Calculated properties

## Br₂ClHK₄ (P2/m, monoclinic), ε_biax = +2.25% in the (001) plane, all other strains zero
PBEsol+D3 results
strain-induced change in total energy: 1.668 meV/atom
direction-averaged in-plane stress σip (positive for tension): 0.694 GPa

## Ag₂AuIn (I-4m2, tetragonal)
BEEF-vdW results
ΔEf: -0.1 eV/atom

## Ag₃I₄Li (I-42m, tetragonal), under biaxial strain of +3% in the (001) plane
HSE06 results
calculated direct band gap: 3.005 eV

## ordered LaLuP₀.₅Sb₀.₅Bi (P2/m, monoclinic)
HSE06 results
average DOS within approximately ±0.4 eV of the Fermi level: 0.112 states/eV per atom
highest Gamma-point phonon wavenumber of the calculated cell: 229.6 cm^-1